Computed values

At the PET-OMat-S+D3(BJ) (machine-learned potential) level, TiCl2I2 (space group Cmmm) shows a cell volume per atom of 29.1 Å3/atom.